First-principles data

According to r2SCAN, ScPd₆Sb (P4/mmm) has a plasma energy ħω_p along a of 3.4 eV and an ω_p (E ∥ c) of 2.9 eV. At the r2SCAN+U level, VO(SeO3) (P21/c) (at 600 K) shows a frequency below which phonons contribute 50% of κ_L of 75 cm^-1 and a frequency below which phonons contribute 90% of κ_L of 767 cm^-1. At the r2SCAN level, HfZrO4 (P21) shows a m_h* (Fröhlich model) of 2.3 m_0 and an electron Fröhlich mass of 2.6 m_0. According to r2SCAN, Ba₂CuGaS₄ (P2₁/m) has an average self-force constant of Ba of 69 N/m, an average self-force constant of Cu of 47 N/m, an average self-force constant of Ga of 168 N/m and an average self-force constant of S of 102 N/m.